## monoclinic zirconia, Mg-F pair (Mg_Zr–F_O), charge 0, spin 1/2, on the O site with 3 Zr at a mean 2.09 Å, about C1 symmetry, nucleus: Zr with 7 O at 2.03 to 2.26 Å, 2.2 Å from the atom with the most spin
r²SCAN on HSE06 geometries results
remark: this charge is never the stable one; the isotropic part is numerically unsure by about 3 MHz; the isotropic part lacks core polarization; in a test radical the isotropic part was over 25% off the all-electron value
⁹¹Zr Fermi contact term A_iso: 10.8 MHz